First-principles data

[r2SCAN+U] La2Ni2O5 (C2/c): maximum on-site magnetic moment = 1.62 μ_B, magnetization = 0.00 T, energy gain of the FM state over the most stable alternative spin configuration = -25 meV per magnetic atom
[r²SCAN] CaPtIn2(112) (Cmcm): WF = 3.9 eV
[r2SCAN+rVV10] ordered ZnTe0.8Se0.2 (P3m1), neutral Zn-site vacancy, Zn-rich: energy of formation = 2.2 eV
[r²SCAN] ScB3C3 (Pmm2): density ρ = 2.78 g/cm³, cohesive energy = 6.74 eV per atom, Fermi-level density of states = 0.147 per eV per atom
[r2SCAN+rVV10] La3ZnGaS7 (P63): net magnetic moment μ = 0.0 μ_B/atom
[HSE] Cs2BaTe2 (P-3m1): theoretical E_gap = 2.8 eV
[r²SCAN] Mn7Ni5Al4 (P-43m), neutral Mn-site vacancy, Mn-rich: energy of formation = 0.3 eV
[r2SCAN+rVV10] Li2Pb2TeSe2 (R-3m): theoretical smallest valence-to-conduction band separation at the same k-point = 1.58 eV
[r2SCAN+rVV10] La4Sb3Te (Pmmm): formation energy per atom = -1.6 eV per atom
[r²SCAN] LiBaMgInSe4 (I-4): net magnetic moment μ = 0.0 μ_B/atom
[r²SCAN] Bi3Ga5O12 (Ia-3d), neutral Ga-site vacancy, Ga-rich: energy of formation = 7.3 eV
[r²SCAN] In2(CN2)3 (P6322): volume per atom = 14 Å3/atom